First-principles data

When ZnAlAsS (Pmn21) is calculated with HSE06 with spin-orbit coupling where it matters, averaged at 300 K, over all directions, the average hole effective mass (HSE06) is 0.41 m0.

When scheelite-type BaWO$_{4}$ (carriers: holes) is calculated with HSE06 with spin-orbit coupling where it matters, averaged at 300 K, over all directions, the average hole effective mass (HSE06) is 5.62 m0.

When cubic ZnTe is calculated with HSE06 with spin-orbit coupling where it matters, averaged at 300 K, over all directions, the average hole effective mass (HSE06) is 0.47 m0. Experimentally, it has a hole mass of 0.6 m_e (zinc blende, single value).

We ran HSE06 with spin-orbit coupling where it matters, averaged at 300 K, over all directions on TlAgS (Pnma) and found that its average hole effective mass (HSE06) is 0.71 m0.

When SrZn$_{2}$As$_{2}$ (#164) is calculated with HSE06 with spin-orbit coupling where it matters, averaged at 300 K, over all directions, the average hole effective mass (HSE06) is 0.32 m0.

When SrS$_{2}$ (#140) is calculated with HSE06 with spin-orbit coupling where it matters, averaged at 300 K, over all directions, the average hole effective mass (HSE06) is 0.52 m0.

We ran HSE06 with spin-orbit coupling where it matters, averaged at 300 K, over all directions on In$_{7}$AlAs$_{8}$ (#216) and found that its average hole effective mass (HSE06) is 0.49 m0.

We ran HSE06 with spin-orbit coupling where it matters, averaged at 300 K, over all directions on chalcopyrite BeGeAs$_{2}$ and found that its average hole effective mass (HSE06) is 0.34 m0.

We ran HSE06 with spin-orbit coupling where it matters, averaged at 300 K, over all directions on Cu$_{2}$BeSiTe$_{4}$ (#82) (carriers: holes) and found that its average hole effective mass (HSE06) is 0.38 m0.

When DyCuOSe (#129) is calculated with HSE06 with spin-orbit coupling where it matters, averaged at 300 K, over all directions (remark: without spin-orbit coupling), the average hole effective mass (HSE06) is 0.71 m0.

We ran HSE06 with spin-orbit coupling where it matters, averaged at 300 K, over all directions on DyWB$_{4}$ (#55) (remark: without spin-orbit coupling) and found that its average hole effective mass (HSE06) is 0.37 m0.

We ran HSE06 with spin-orbit coupling where it matters, averaged at 300 K, over all directions on sulvanite-type Cu$_{3}$TaTe$_{4}$ and found that its average hole effective mass (HSE06) is 0.46 m0.

We ran HSE06 with spin-orbit coupling where it matters, averaged at 300 K, over all directions on Be2Ge2AsP3 (C2) and found that its average hole effective mass (HSE06) is 0.37 m0.

We ran HSE06 with spin-orbit coupling where it matters, averaged at 300 K, over all directions on stannite Cu2ZnSiTe4 (I-42m) and found that its average hole effective mass (HSE06) is 0.40 m0.

When Ag$_{4}$CdGe$_{2}$S$_{7}$ (#9) is calculated with HSE06 with spin-orbit coupling where it matters, averaged at 300 K, over all directions, the average hole effective mass (HSE06) is 1.89 m0.

When AgMg2AlTe4 (I-42m) is calculated with HSE06 with spin-orbit coupling where it matters, averaged at 300 K, over all directions, the average hole effective mass (HSE06) is 0.83 m0.

When Ag2HgGeSe2S2 (Pc) (carriers: holes) is calculated with HSE06 with spin-orbit coupling where it matters, averaged at 300 K, over all directions, the average hole effective mass (HSE06) is 1.06 m0.

When Ag2HgSnTe2Se2 (C2) (carriers: holes) is calculated with HSE06 with spin-orbit coupling where it matters, averaged at 300 K, over all directions, the average hole effective mass (HSE06) is 0.43 m0.

We ran HSE06 with spin-orbit coupling where it matters, averaged at 300 K, over all directions on CdZnTe$_{2}$ (#122) and found that its average hole effective mass (HSE06) is 0.51 m0.

We ran HSE06 with spin-orbit coupling where it matters, averaged at 300 K, over all directions on CuIn2AsTe2 (I-4m2) and found that its average hole effective mass (HSE06) is 0.43 m0.